Calculated properties

Formula  Symmetry  Case  Method  Remark  Result
InGaAsSb  P4mm  (110) surface, 13.4 Å film  TM  doubtful: it includes the strain energy of another functional's geometry  surface energy γ 0.35 J/m²
La2Pd4ZnAl3  C222  -  PBEsol  -  density of states within about 0.4 eV of the Fermi energy 0.693 states/eV per atom